Computed values

| Compound | Symmetry | Functional | Remark | Enthalpy of formation [eV/atom] |
|---|---|---|---|---|
| NiPd4Mg5 | #123 | TPSS | doubtful: it includes the strain energy of another functional's geometry | -0.6 |
| Zn3BeS3Se | #8 | N12 | - | -0.7 |
| Ru3V | #221 | RPA@PBEsol | doubtful: it includes the strain energy of another functional's geometry | -0.1 |
| SnZn3Au12 | #123 | DFT (PBEsol) | - | -0.1 |
| C26H10N4Te4 | #2 | rev-vdW-DF2 | doubtful: it includes the strain energy of another functional's geometry | 0.3 |
| AuVTi2 | #40 | DFT (PBEsol) | - | -0.3 |
| CdAu3Mn | #11 | r2SCAN+rVV10 | doubtful: it includes the strain energy of another functional's geometry | -0.2 |
| PdCoTi6 | #139 | r2SCAN-L | doubtful: it includes the strain energy of another functional's geometry | -0.2 |
| CdFe2Ti | #123 | rVV10 | doubtful | 0.1 |
| Pd2CeMgP2 | #164 | DFT-LDA | - | -1.0 |
| C6H9GaF3NO | #14 | DFT-LDA | doubtful: it includes the strain energy of another functional's geometry | -0.8 |
| GaY3Se2 | #71 | OFR2 | doubtful: it includes the strain energy of another functional's geometry | -1.6 |
| Al4Ni3Ru | #123 | DFT-LDA | doubtful: it includes the strain energy of another functional's geometry | -0.7 |
| Mg4Ag2Au4InGa | P2/m | DFT-LDA | doubtful: it includes the strain energy of another functional's geometry | -0.4 |
| FeTi3Hf2 | #166 | MACE-MPA-0 (machine-learned potential) | - | -0.1 |
| GaB4N3P2 | #160 | r2SCAN meta-GGA | - | -0.4 |
| SnCdBr6 | #143 | PBEsol+D3 | doubtful: it includes the strain energy of another functional's geometry | -1.0 |
| Sr2Ca2Ga3GeN4 | Pm | DFT (PBEsol) | - | -0.7 |
| MgZn3O | #221 | OFR2 | - | -0.1 |
| Cu3V | #194 | DFT (PBEsol) | not the ground state | 0.2 |
| Nb4GaC2 | R-3m | DFT (PBEsol) | - | -0.6 |
| SnGeS2 | R-3m | WC | doubtful: it includes the strain energy of another functional's geometry | -0.4 |
| Ga3PdY4 | #44 | r2SCAN meta-GGA | - | -0.8 |
| Al5Mo | #182 | AM05 | doubtful: it includes the strain energy of another functional's geometry | -0.2 |